Computed values

Calculations on an O atom (bonded to 3 In and 1 Ga; 2.99 Å from the defect) at an O vacancy with one H 2.0 Å away (charge -1; as H on metal; the missing O was bonded to 3 In; the metals nearest to the vacant site are In at 1.7 Å, In at 1.7 Å, In at 2.2 Å, Ga at 3.6 Å and Ga at 3.6 Å) in amorphous In-Ga-Zn oxide (In:Ga:Zn = 3:1:2) with HSE06 on r²SCAN geometries (remark: such values missed their lab check; a learned potential made the glass; metals trap two of the electrons, and in HSE06 such forms are almost never as stable as charge +1; the sign means little, as η is near 1) yield a ¹⁷O quadrupole coupling constant (C_Q) of -1.63 MHz.